| compound | space group | theory | result |
|---|---|---|---|
| YMgPd2As2 | P63/mmc | DFT (r2SCAN) | enthalpy of formation -0.94 eV/atom |
| Ba2Cu2FeF12 | P-1 | r²SCAN+U | elastic stiffness constant C24 0.3 GPa; elastic stiffness constant C25 1.3 GPa; elastic stiffness constant C26 -2.5 GPa; elastic stiffness constant C34 -3.2 GPa; elastic stiffness constant C35 -2.8 GPa; elastic stiffness constant C36 -3.4 GPa |
| Y4SnGeTe2 | I-4m2 | r²SCAN+rVV10 | Drude plasma energy ħΩ_p 1.70 eV; rms band velocity at the Fermi level 5.04 ×10⁵ m/s; ρ0λ product 89.6 ×10⁻¹⁶ Ω m²; smallest intraband plasma frequency 1.61 eV; largest principal plasma frequency 1.88 eV; ρ0λ along the best axis 72.1 ×10⁻¹⁶ Ω m² |
| BaIr2Ga9 | P6/mmm | DFT (r2SCAN) | interband ε2 at 0.5 eV 11; interband ε2 at 0.75 eV 9.1; interband ε2 at 1 eV 14; interband ε2 at 1.25 eV 22; interband ε2 at 1.5 eV 27; interband ε2 at 2 eV 40 |